{"formula": "SnN2Se2", "sg": "C2/m", "xc": "r2SCAN+rVV10", "electrons per atom (filled shells, Se 4p)": 4.4, "band centre from the valence band top (filled shells, Se 4p) [eV]": -1.80}
{"formula": "(NH4)2MoCl6", "sg": "C2/m", "xc": "r2SCAN+U+rVV10", "electrons per atom (filled shells, Cl 3p)": 5.5, "band centre from the valence band top (filled shells, Cl 3p) [eV]": -1.89}
{"formula": "Mn3Pd2Au4", "sg": "P-1", "xc": "r2SCAN meta-GGA", "electrons per atom (filled shells, Mn 3d)": 5.4, "band centre from the Fermi level (filled shells, Mn 3d) [eV]": -3.45, "electrons per atom (filled shells, Pd 4d)": 9.5, "band centre from the Fermi level (filled shells, Pd 4d) [eV]": -2.77, "electrons per atom (filled shells, Au 5d)": 9.7, "band centre from the Fermi level (filled shells, Au 5d) [eV]": -4.86}
{"formula": "ScRh6Ge4", "sg": "P-6m2", "xc": "r2SCAN meta-GGA", "electrons per atom (filled shells, Sc 3d)": 1.7, "band centre from the Fermi level (filled shells, Sc 3d) [eV]": -2.32, "electrons per atom (filled shells, Rh 4d)": 8.4, "band centre from the Fermi level (filled shells, Rh 4d) [eV]": -2.71, "electrons per atom (filled shells, Ge 4s)": 1.4, "band centre from the Fermi level (filled shells, Ge 4s) [eV]": -9.52}